Calculated properties

Co(CH2CHCH2)(CO)3* dissociation to Co(CO)3* and CH2CHCH2* on Si-precovered, Si-terminated CoSi2(111) (16.1 added atoms/nm²), A = 1.49 nm² | harmonic transition-state theory on r2SCAN+rVV10//rev-vdW-DF2 (remark: the same calculation in rev-vdW-DF2 missed its lab check on clean surfaces' barriers; may be too fast, as any rise to the separated fragments isn't counted) | log10 k_fwd (s⁻¹) at 200 °C: -0.6 | log10 k_fwd (s⁻¹) at 300 °C: 1.9 | log10 k_fwd (s⁻¹) at 400 °C: 3.6 | log10 of the reactive uptake coefficient per gas-surface collision at T = 300 °C: -6.1
the reaction Ru(Me-amd)2(CO)2* → Ru(Me-amd)2(CO)* + CO* on Ru(0001) precovered with 23.9 B per nm², 1.59 nm² cell, Me-amd: N,N'-dimethylacetamidinate | harmonic transition-state theory on r2SCAN+rVV10//rev-vdW-DF2 (remark: the same calculation in rev-vdW-DF2 missed its lab check on clean surfaces' barriers; the surface itself rearranges; the barrier may be too high, as the path starts above the reactants' lowest state; the search may have missed a lower arrangement of the layer; may be too fast, as any rise to the separated fragments isn't counted) | log10 k_fwd (s⁻¹) at 200 °C: -21.2 | log10 k_fwd (s⁻¹) at 300 °C: -15.4 | log10 k_fwd (s⁻¹) at 400 °C: -11.3